Calculations on Ni2Cu5Zn2 in Cm with DFT (r2SCAN) yield an interband ε2 at 0.5 eV of 37, an interband ε2 at 0.75 eV of 30, an interband ε2 at 1 eV of 30, an interband ε2 at 1.25 eV of 26, an interband ε2 at 1.5 eV of 22 and an interband ε2 at 2 eV of 16.
Calculations on monoclinic Fe2OPt in C2, #5 with DFT (r2SCAN) yield a single-crystal elastic constant C44 of 43.6 GPa, a single-crystal elastic constant C55 of 62.3 GPa, a single-crystal elastic constant C66 of 39.1 GPa, a single-crystal elastic constant C15 of -0.5 GPa, a single-crystal elastic constant C25 of 3.3 GPa and a single-crystal elastic constant C35 of -11.0 GPa.
Calculations on rhombohedral BiCr4Se8 in R-3m, #166 with DFT (r2SCAN) yield a Bi 6s contribution to N(EF) in states per eV per Bi atom of 0.015, a Bi 6p contribution to N(EF) in states per eV per Bi atom of 0.074, a Cr 3d contribution to N(EF) in states per eV per Cr atom of 0.30 and a Se 4p contribution to N(EF) in states per eV per Se atom of 0.43.
With r2SCAN+rVV10, we obtain for triclinic Si2C2H3Cl5 in P-1, #2 a bandgap pressure coefficient αP of 46.0 meV/GPa, a calculated ∂Eg/∂(ln V) of -0.46 eV, a calculated hydrostatic deformation potential of the lowest direct gap (dE/d ln V) of -0.70 eV and a hydrostatic bulk modulus of 10.0 GPa.
With DFT (r2SCAN), we obtain for trigonal AuFeSn2 in P-3m1, #164 a DOS at EF of 0.41 per eV per atom.
With r2SCAN+rVV10, we obtain for triclinic C3BiH9 in P-1, #2 a single-crystal elastic constant C45 of -0.1 GPa, a single-crystal elastic constant C46 of 0.0 GPa and a single-crystal elastic constant C56 of -1.1 GPa.
With r2SCAN+rVV10, we obtain for Ba2SiAs2 in P21/c a modulus of rigidity (G) of 25.6 GPa, a Young's modulus of 63.4 GPa, a Poisson's coefficient ν of 0.24, a crystal density of 4.91 g/cm³, a hydrostatic bulk modulus of 40.2 GPa and a universal elastic anisotropy (AU) of 0.60.
With DFT (r2SCAN), we obtain for CaLaCo4P4 in P4/mmm (remark: metallic, and in good metals electrons carry most of the heat) a bulk-to-shear modulus ratio of 1.47, a longitudinal elastic wave velocity (vl) of 5.81 km s⁻¹, a transverse acoustic velocity of 3.47 km s⁻¹, a mean sound velocity vm of 3.84 km s⁻¹, a θD of 464 K and a minimum phonon thermal conductivity of 1.2 W m⁻¹ K⁻¹.
Calculations on CuC32N8Cl16 in C2/m with r2SCAN+rVV10 yield a spin splitting between the valence band edges of 0.01 eV and an absolute difference between majority- and minority-spin CBM energies of 0.02 eV.
With DFT (r2SCAN), we obtain for KMnUS3 in Cmcm a ΔHf of -1.6 eV/atom.
Calculations on tetragonal CaNb2Rh3 in P4/mmm, #123 with DFT (r2SCAN) yield a L* value of 75, a CIELAB a* of 5, a CIELAB b* of -3 and a CIELAB chroma C* of 6.
Calculations on monoclinic As4Fe2Hf3Pd2 in Pm, #6 with hybrid DFT (HSE06) yield a calculated bandgap of 0.0 eV.
Calculations on tetragonal As2CaRh in I4/mmm, #139 with DFT (r2SCAN) yield a Rh 4d electron count per atom (filled states) of 8.2, a Rh 4d-band center vs. EF (occupied states) of -3.47 eV, an As 4s electron count per atom (filled states) of 1.7, an As 4s-band center vs. EF (occupied states) of -11.24 eV, an As 4p electron count per atom (filled states) of 3.8 and an As 4p-band center vs. EF (occupied states) of -3.42 eV.
With r2SCAN+rVV10, we obtain for La4Sb2AsS in P2/m a bare intraband plasma frequency ħω_p of 3.12 eV, a position of the lowest plasmon resonance of 0.90 eV, a transparency window width above the plasmon energy of 0.19 eV, a solar energy absorption of an opaque layer of 65 %, a visible light transmittance of a 10 nm film of 47 % and a spectral width of the indefinite-permittivity range of 0.00 eV.
Calculations on monoclinic AsLa6Sb2Se3 in C2/m, #12 with r2SCAN+rVV10 yield a real part ε1 of the complex permittivity for 633 nm light of 7.5 and an ε″(633 nm) of 4.0.
Calculations on monoclinic GaRuZn2 in P2_1/m, #11 with DFT (r2SCAN) yield a bare intraband plasma frequency ħω_p of 3.98 eV, a lowest principal unscreened plasma frequency of 2.71 eV, a position of the lowest plasmon resonance of 17.06 eV, a solar energy absorption of an opaque layer of 51 %, a visible light transmittance of a 10 nm film of 26 % and a spectral width of the indefinite-permittivity range of 0.00 eV.
Calculations on monoclinic C10H11ClO3 in Cc, #9 with hybrid DFT (HSE06) yield a calculated bandgap of 5.0 eV.
Calculations on tetragonal Co2Nb8RhSb4 in I-42m, #121 with DFT (r2SCAN) yield a Nb 4d electron count per atom (filled states) of 4.4, a Nb 4d-band center vs. EF (occupied states) of -2.27 eV, a Co 3d electron count per atom (filled states) of 7.7, a Co 3d-band center vs. EF (occupied states) of -2.44 eV, a Rh 4d electron count per atom (filled states) of 8.5 and a Rh 4d-band center vs. EF (occupied states) of -2.56 eV.
Calculations on C16H14BaO8 in C2/c with r2SCAN+rVV10 yield an O 2p electron count per atom (filled states) of 4.8 and a mean energy of the filled oxygen 2p states measured from the valence band edge of -2.91 eV.
Calculations on Ti6NSe2 in C2/m with DFT (r2SCAN) yield a DOS at EF of 0.52 per eV per atom.
With DFT (r2SCAN), we obtain for tetragonal CRh2RuY in P4/mmm, #123 a real part ε1 of the complex permittivity for 633 nm light of 8.0 and an ε″(633 nm) of 26.
With DFT (r2SCAN), we obtain for rhombohedral O12PuTa3Tl2 in R-3m, #166 a calculated direct band gap of 1.42 eV and a calculated electronic band gap Eg with SOC included of 1.25 eV.
Calculations on tetragonal AuCuSi2Sr in I-4m2, #119 with DFT (r2SCAN) yield a Bader partial charge averaged over Sr sites of 1.38 e, a Bader partial charge averaged over Cu sites of -0.08 e, a Bader partial charge averaged over Au sites of -1.04 e and a Bader partial charge averaged over Si sites of -0.12 e.
Calculations on orthorhombic GeNbTa in Pnma, #62 with DFT (r2SCAN) yield an electronic density of states N(EF) with SO coupling of 0.31 per eV per atom.
With DFT (r2SCAN), we obtain for MnFe2Se4 in C2/m a maximum sphere-projected spin moment of 4.07 Bohr magnetons.
With r2SCAN+U, we obtain for monoclinic Cs2MnO12P4 in P2_1/c, #14 a Bader partial charge averaged over Cs sites of 0.92 e, a Bader partial charge averaged over Mn sites of 1.65 e, a Bader partial charge averaged over P sites of 3.87 e and a Bader partial charge averaged over O sites of -1.58 e.
With DFT (r2SCAN), we obtain for rhombohedral Ag2La3Pd7 in R-3m, #166 an average volume of lanthanum atoms by Bader partitioning of 21.5 Å³, an average volume of palladium atoms by Bader partitioning of 19.3 Å³ and an average volume of silver atoms by Bader partitioning of 18.3 Å³.
With DFT (r2SCAN), we obtain for orthorhombic IrSr4Zn3 in Pmm2, #25 a real part ε1 of the complex permittivity for 633 nm light of -4.2 and an ε″(633 nm) of 11.
Calculations on tetragonal La5PtTe4 in I4/mmm, #139 with r2SCAN+rVV10 yield a Te 5s electron count per atom (filled states) of 1.6, a Te 5s-band center vs. EF (occupied states) of -12.05 eV, a Te 5p electron count per atom (filled states) of 4.4 and a Te 5p-band center vs. EF (occupied states) of -3.78 eV.
With DFT (r2SCAN), we obtain for Rh2Pt3 in I4/mmm a ΘCW of 349 K.
Calculations on orthorhombic O2V in Pnma, #62 with r2SCAN+U yield a me* along a of 0.65 m_0, a me* along c of 2.8 m_0 and an electron effective mass along b of 5.7 m_0.
With r2SCAN+rVV10, we obtain for AsSAt in P21/c a convex hull distance ΔE_hull of 0.0 meV/atom, a crystal density of 5.79 g/cm³ and an E_form (SOC) of -0.123 eV/atom.